First-principles data

calcium- and titanium-codoped wurtzite AlN, with 12.5% and 12.5% of cation sites occupied, respectively, fully relaxed Al36Ca6Ti6N48 supercell, one special quasi-random structure
functional: DFT-PBEsol
remark: the same calculation in r2SCAN+rVV10 missed its lab check
optical permittivity perpendicular to c: 5.40
optical permittivity along c: 5.73

an isolated pair of neutral Mn and Fe atoms, lowest electronic state found, relative to the separate atoms
functional: scalar-relativistic MP2
remark: not checked against measurements
interaction energy (2.2 Å apart): 0.095 eV